Calculated properties

formula & symmetry & theory & result \\
\hline
C14H16CuN8O10 & P-1 & r2SCAN+rVV10 & site-resolved magnetic moment (Cu) 0.67 μB \\
SrSc(BO3)2 & R-3 & r²SCAN & site-resolved magnetic moment (O) 0.11 μB \\
BaSrAl intermetallic & Cmcm & r²SCAN & site-resolved magnetic moment (Ba) 0.07 μB; site-resolved magnetic moment (Sr) 0.03 μB; site-resolved magnetic moment (Al) 0.05 μB \\
orthorhombic EuScO3 & - & r²SCAN & site-resolved magnetic moment (Eu) 5.95 μB \\
Sc5CoIr4 intermetallic & P4/mmm & r²SCAN & site-resolved magnetic moment (Co) 1.31 μB \\
YMgCo2Ge2 (yttrium magnesium cobalt germanide) & P-3m1 & r²SCAN & site-resolved magnetic moment (Y) -0.05 μB; site-resolved magnetic moment (Co) 0.97 μB \\
Mg2CoF6 (magnesium cobalt fluoride) & R3 & r2SCAN+U & site-resolved magnetic moment (Co) 2.63 μB \\
Co4Pd2Pt intermetallic & Cmmm & r²SCAN & site-resolved magnetic moment (Pd) 0.27 μB; site-resolved magnetic moment (Pt) 0.33 μB \\
Ni3PdN (nickel palladium nitride) & Cmmm & r²SCAN & site-resolved magnetic moment (Pd) 0.19 μB; site-resolved magnetic moment (N) 0.03 μB \\
Co3Ta2Se8 & Pbam & r²SCAN & site-resolved magnetic moment (Ta) -0.12 μB \\
Ti2CoAl3 intermetallic & P6_3/mmc & r²SCAN & site-resolved magnetic moment (Ti) 0.81 μB; site-resolved magnetic moment (Co) 0.79 μB; site-resolved magnetic moment (Al) -0.03 μB \\
ZrFeZn intermetallic & Imma & r²SCAN & site-resolved magnetic moment (Zr) -0.64 μB; site-resolved magnetic moment (Fe) 2.61 μB; site-resolved magnetic moment (Zn) -0.04 μB \\
TiCo3H (titanium cobalt hydride) & Pm-3m & r²SCAN & site-resolved magnetic moment (Ti) -0.52 μB; site-resolved magnetic moment (Co) 0.91 μB \\
Fe6CoPd intermetallic & R-3m & r²SCAN & site-resolved magnetic moment (Co) 1.96 μB; site-resolved magnetic moment (Pd) 0.55 μB \\
Cs3Mn2Br8 (cesium manganese bromide) & R-3m & r2SCAN+U+rVV10 & site-resolved magnetic moment (Mn) 4.24 μB \\
ScCr2Te4 & C2/m & r2SCAN+rVV10 & site-resolved magnetic moment (Sc) 0.18 μB; site-resolved magnetic moment (Cr) 3.43 μB \\